Computed values

gallium(III) nitride, Mn–N complex (Mn_Ga–Nᵢ), charge -1, spin 2, about Cs symmetry, nucleus: Mn with 5 N at 1.92 to 2.12 Å, part of the defect and with the most spin; r2SCAN on HSE06 geometries (remark: transition-metal guests' couplings missed their lab check; the orbital term is left out, and may be large); A_iso(⁵⁵Mn) -75.7 MHz; ⁵⁵Mn anisotropic hyperfine coupling b (A∥ = a + 2b) 21.9 MHz
a bilayer of SnSSe (S-Sn-Se from the bottom) on HfSe2 in AbC CbA stacking, sites lettered from the bottom, anions in capitals, strained to a common lattice; HSE06-D3(BJ) on r2SCAN+rVV10 geometries (remark: not checked against measurements); potential step (top vacuum minus bottom vacuum) 369.0 mV
hafnium orthosilicate (I4₁/amd, #141), Al–P complex (Al_Si–P_Si), charge +1, spin 1/2, about Cs symmetry, nucleus: O with 1 Si at 1.63 Å and 2 Hf at 2.11 to 2.31 Å, 2.77 Å from the atom with the most spin, mean of 2 alike; r2SCAN on HSE06 geometries; ¹⁷O quadrupole coupling constant 2.61 MHz; N↑ − N↓ in the atom's Voronoi cell 0.041 electrons
the reaction Al(CH3CH(CH2)CH3)3Cl* → Al(CH3CH(CH2)CH3)3* + Cl* on Al/Cu-terminated θ-CuAl2(101); RPBE//rev-vdW-DF2; reaction barrier measured from the adsorbed reactant 0.53 eV